Simulation summary

formula & space group & system & functional & result \\
\hline
CGeTi2 MAX phase & - & - & r²SCAN & volume 13.3 Å3/atom \\
BaIrSn & P4/nmm & on the lattice of BaIrGe & SCAN & density of states within about 0.2 eV of the Fermi energy 0.730 states/eV per atom \\